DFT results

Sr2ErPt4Si3 (P-4m2), -2% biaxial strain in the (001) plane by MACE-MPA-0 (machine-learned potential) => strain energy 4.734 meV per atom, ⟨σ∥⟩ (tension positive) -1.879 GPa
NiRuF6 (P312), -3% uniaxial strain along [1-100] by MACE-MPA-0 (machine-learned potential) => strain energy 2.950 meV per atom, axial stress under uniaxial loading (tensile positive) -2.620 GPa
Fe-Pt compound Fe7Pt (Cmmm, No. 65), -1% (010) biaxial strain by MEAM (force field) (remark: doubtful: it relaxed to a cell whose proportions differ from the given one's by over 8%) => strain energy 2.433 meV per atom, ⟨σ∥⟩ (tension positive) -3.251 GPa
rutile lead(IV) oxide, +0.5% (110) biaxial strain by r²SCAN => strain energy 0.680 meV per atom, ⟨σ∥⟩ (tension positive) 1.854 GPa
Fe-Rh-Pt compound Fe2Rh5Pt (I4/mmm, No. 139), +3% (001) biaxial strain by PET-OMat-S (machine-learned potential) => strain energy 19.14 meV per atom, ⟨σ∥⟩ (tension positive) 7.375 GPa
rutile stannic oxide, [110], [001] shear strain component = +2.25% by LAK => strain energy 1.960 meV per atom, σ_shear 2.283 GPa
InAg3P2O8 (C2/m, No. 12), (001)-plane biaxial strain: +3%, cell clamped out of plane by GGA-PBEsol => strain energy 13.23 meV per atom, ⟨σ∥⟩ (tension positive) 5.735 GPa
Y6NiGe2 (P-62m), -2% biaxial strain in the (10-10) plane by PET-OMAD-S (machine-learned potential) => strain energy 5.634 meV per atom, ⟨σ∥⟩ (tension positive) -1.906 GPa
cobalt copper selenide Co4CuSe8 (F-43m, No. 216), -0.5% (111) biaxial strain by PET-OMat-S (machine-learned potential) => strain energy 0.186 meV per atom, ⟨σ∥⟩ (tension positive) -0.343 GPa
tetraphosphorus nonasulfide (P21/c, No. 14), uniaxially strained by -1% along [100] by PET-OMAD-S+D3(BJ) (machine-learned potential) => strain energy 0.172 meV per atom, axial stress under uniaxial loading (tensile positive) -0.242 GPa
cadmium mercury sulfide CdHg3S4 (P-43m, No. 215), -1.5% (110) biaxial strain by Stillinger-Weber (force field) => strain energy 4.025 meV per atom, ⟨σ∥⟩ (tension positive) -1.729 GPa
Pd-Pt-In compound Pd2Pt6In (Imm2, No. 44), +0.75% (100) biaxial strain by SevenNet-l3i5 (machine-learned potential) => strain energy 0.870 meV per atom, ⟨σ∥⟩ (tension positive) 1.136 GPa
Mn3FeAl4 (P4/mmm), -4.5% uniaxial strain along [001] by PET-OMat-S (machine-learned potential) (remark: doubtful: it relaxed to a cell whose proportions differ from the given one's by over 8%) => strain energy 2.732 meV per atom, axial stress under uniaxial loading (tensile positive) -1.094 GPa
indium gold aluminum germanide In3AuAl3Ge2 (P-62m, No. 189), -1.2% (10-10) biaxial strain by r²SCAN => strain energy 1.032 meV per atom, ⟨σ∥⟩ (tension positive) -0.876 GPa
87R-SiC (R3m), +2.4% biaxial strain in the (0001) plane by Tersoff (force field) => strain energy 20.96 meV per atom, ⟨σ∥⟩ (tension positive) 12.93 GPa
lanthanum yttrium boride LaY2B6 (R-3m, No. 166), +2% (0001) biaxial strain by GGA-PBEsol (remark: doubtful) => strain energy 6.878 meV per atom